Calculated properties

Compound & Symmetry & System & Functional & Remark & Result & expt. \\
\hline
stannite Cu2ZnGeS4 & I-42m & temperature: 300 & Boltzmann equation in PET-MAD, on a structure that the potential relaxed and DFT didn't & - & ratio of coherences' conductivity κC to total lattice thermal conductivity at 300 K (Boltzmann equation, machine-learned force field) 2.02 %; Γ_4ph/Γ_total of heat-carrying modes (300 K, BTE, ML potential) 17.7 %; MFP below which phonons contribute 50% of κ_lat at 300 K (ML potential, BTE) 146.7 nm; κL along a at 300 K (MLIP, BTE) 7.60 W/m·K; BTE-calculated LTC along the b axis at 300 K using a machine-learning force field (MLFF) 7.60 W/m·K; lattice thermal conductivity κL in the c direction at 300 K from the phonon BTE with a machine learning interatomic potential 7.30 W/m·K & - \\
ThCo3 & R-3m, no. 166 & - & r2SCAN+DMFT at 600 K with a fixed double counting & - & sensitivity of the electrical resistivity to a factor-of-ten decrease in the assumed scattering rate 59 % & - \\
Cd3PI2Cl & Pm, no. 6 & carriers: both & hybrid DFT (HSE06) & - & min[E_CB2(k) − E_CB1(k)] for k near the CBM (HSE06) 0.94 eV; smallest HSE06 direct gap between the first and second conduction bands near the band edge (up to 5 eV) 0.94 eV; HSE06 hole effective mass along the lightest direction 0.31 m_e; largest principal hole effective mass (HSE06) 7.00 m_e; m*_DOS,h (HSE06) 1.06 m_e; assured hole density-of-states effective mass (HSE06) 1.06 m_e & - \\
B2 calcium oxide & - & - & hybrid DFT (HSE06) & - & theoretical direct gap Eg^dir 4.82 eV & CaO (NaCl type, Fm-3m): smallest direct gap = 6.88 eV (single crystal, 2 K, direct gap at X point) \\
omega-RhCu2Al7 & - & (116) surface plane & DFT (r2SCAN) & - & surface energy per unit area 1.49 J/m^2 & - \\
LaSiBO5 stillwellite & P31, no. 144 & temperature: 300, mass of: Si, mass: 72.6 & Boltzmann equation in the hybrid HSE06, with Si's mass set to 72.6 & - & κC/(κP + κC) at T = 300 K (phonon BTE, HSE06, mass substitution on one element) 9.18 %; four-phonon scattering fraction for heat-carrying phonons at 300 K (BTE, HSE06, one element's mass changed) 5.2 %; median mean free path for heat conduction at 300 K from the phonon Boltzmann equation with HSE06 and a modified mass for one element 33.4 nm; κ_lat(300 K) along the a axis from the BTE with HSE06 force constants and mass substitution on one element 3.46 W/m·K; HSE06 phonon thermal conductivity in the b direction at 300 K from Boltzmann transport theory with one element's mass artificially altered 3.46 W/m·K; c-axis lattice thermal conductivity κl at T = 300 K from Boltzmann transport with the HSE06 hybrid functional and a modified mass for one element 5.71 W/m·K & - \\
Ta5W4 & I4/mmm, no. 139 & - & r2SCAN+rVV10, from the optical spectrum & - & intraband plasma energy ħω_p 6.06 eV & - \\
La2ZnIrO6 & P21/c & - & DFT (r2SCAN) & the magnetic order is undecided & magnetization M 0.10 μ_B/atom & - \\